Simulation summary

crystal & symmetry & case & functional & remark & surface energy [J/m2] \\
\hline
monoclinic CoPdAs$_{6}$ & C2/m, No. 12 & (100) surface, 8.4 Å film & DFT (LDA) & doubtful: it includes the strain energy of another functional's geometry & 1.0 \\
orthorhombic Ag$_{2}$Te$_{3}$ & Immm, No. 71 & (010) surface, 13.0 Å film & MS-PBEl & doubtful: it includes the strain energy of another functional's geometry & 0.4 \\